Computed values

Formula	Space group	Theory	V/N [Å³/atom]
2H-tin(IV) sulfide	P-3m1	PBE+D3(BJ)	22.5